Compound, Symmetry, Theory, ΔE_f [eV per atom]
Sr3Pt3Si, C2/m, DFT-r2SCAN, -0.93